DFT results

4Hb-TaSe2 was studied in PBE+D3(BJ), where its heat of formation equals -0.81 eV/atom.
A 2D form of monoclinic MoReS4 (Pm) (1 layer thick) was studied in PET-OMat-S (machine-learned potential) (remark: doubtful: it includes the strain energy of another functional's geometry), where its heat of formation equals -0.63 eV/atom.
half-Heusler TaFeSb was studied in LAK (remark: doubtful: it includes the strain energy of another functional's geometry), where its heat of formation equals 0.05 eV/atom.
orthorhombic MgHfTiO5 (Amm2) was studied in r²SCAN, where its heat of formation equals -3.48 eV/atom.